At the HSE06 hybrid DFT level, cubic ordered RbMg0.5Zn0.5F3 in Fm-3m shows a calculated VBM–CBM gap of 8.09 eV.
At the HSE06 hybrid DFT level, orthorhombic Mg3TeSe2 in Immm (under biaxial strain of +2% in the (010) plane, other dimensions fixed) shows a calculated VBM–CBM gap of 1.45 eV.